crystal	method	valence offset (film less substrate) [eV]	conduction offset (film less substrate) [eV]
R3̄m Sr₂NI(101̄1)/Fd3̄m Si(100) heterostructure, fit 2	r2SCAN+rVV10 with HSE06 band edges	-0.207	1.48
P6₃/mmc MoTe₂(0001)/R3̄c Al₂O₃(0001) heterostructure	r2SCAN+rVV10 with HSE06 band edges	2.04	-4.95